DFT results

HSE run on ScZnNiIn (F-43m) finished: bulk elastic modulus = 102 GPa
DFT-LDA run on CaZnBr2 (R-3m) (remark: doubtful: it relaxed to a cell whose proportions differ from the given one's by over 8%) finished: bulk elastic modulus = 13 GPa